Computed values

TaN (10-11) [P-6m2] on PbTi3O7 (100)
functional: r²SCAN+rVV10
remark: this method failed a lab check: work of separation
work of separation (WoS): 2.48 J m-2

P-4m2 Ga2AsP(001) [zincblende (100)] on F-43m GaP(100), fit 2
functional: r²SCAN+rVV10 with dielectric-dependent hybrid r²SCAN band edges
remark: not checked against measurements
barrier height for holes going from Ga2AsP to GaP: 0.32 eV
barrier height for electrons going from GaP to Ga2AsP: -0.14 eV

VN/6H-SiC (000-1)
functional: r²SCAN with HSE06 band edges
remark: this method failed its lab check
Schottky barrier height for electrons: 2.21 eV
Schottky barrier height for holes: 0.70 eV

Rh (111) coating on baddeleyite-structured HfO2 (001)
functional: r²SCAN+rVV10
remark: this method failed a lab check: a work of adhesion's change between two substrates
interfacial cleavage energy: 1.59 J m-2
W_ad (capped at 2γ_metal): 1.59 J m-2
Young contact angle θ_Y: 114 deg

PdCoO2/InGaAs2 (001)
functional: DFT-r2SCAN
interfacial energy σ: -1.59 J m-2

Pd2Si (11-21) on CoF2 (101)
functional: r²SCAN+rVV10
shortest film–substrate distance: 1.79 Å
interfacial dipole: 0.04 eV

VRh3 (111) on top of PrBr3 (10-10)
functional: r²SCAN+rVV10 with HSE06 band edges
remark: this method failed a lab check: a barrier's change between two metals on one substrate; 4f levels left out
Schottky barrier height for electrons: 1.28 eV
Schottky barrier height for holes: 3.03 eV

Rh3Te2 on β-Ga2O3(100)
functional: DFT-r2SCAN
interfacial energy σ: 0.90 J m-2